Calculated properties

Formula  System  Functional  Remark  Length of the La atom's shortest bond, to O [Å]  Bader charge of the La atom [e]
La on Ti's site in a stack of monoclinic HfO2(010) between TiN(001) electrodes with 7.5 more O per nm²  electrode plane in contact with the oxide, interface 1, first shell of 5 N + 1 O, defect coverage 9.4×10¹³ cm⁻²  r²SCAN  one site in one model  2.260  1.98